We ran GW (G0W0@PBE) on RuOsAs4 in P2/m, no. 10 and found that its calculated lowest direct band-gap energy E_dir is 1.200 eV.

When TaWMoP3 in P3m1 is calculated with PBEsol, the electronic density of states near the Fermi level (within about 0.2 eV) is 0.448 states/eV per atom, the direction-averaged Drude plasma frequency is 4.574 eV, the free-carrier plasma energy in the ab plane is 4.231 eV, the bare c-axis plasma frequency ωp,c is 5.193 eV, the bulk resistivity × MFP, directional mean is 12.71 10⁻¹⁶ Ω m² and the in-plane ρ0 × λ (⊥ c) is 13.88 10⁻¹⁶ Ω m².